PET-OMat-S (machine-learned potential) gives TiTaAl₂ [Pmmm] an average volume per atom of 16.5 Å³ per atom. MACE-MPA-0+D3(BJ) (machine-learned potential) gives ordered GaTe₀.₅Se₀.₅ [P-3m1] (+0.75% strain applied along the [1-100] axis) an average volume per atom of 27.1 Å³ per atom. PET-OMat-S (machine-learned potential) predicts that hexagonal close-packed yttrium (under biaxial strain of +1.2% in the (0001) plane) (remark: without LO-TO splitting) has a highest phonon wavenumber at q = 0 (without LO–TO splitting) of 149 cm⁻¹. DFT-PBE predicts that Li₆SbBi [R-3m] has a reciprocal of the direction-averaged inverse hole effective mass of 0.218 mₑ, a VRH shear modulus G of 24.34 GPa, a Young's modulus (Voigt–Reuss–Hill average) of 57.64 GPa, an elastic stiffness coefficient c11 of 78.72 GPa and an elastic stiffness coefficient c12 of 12.24 GPa.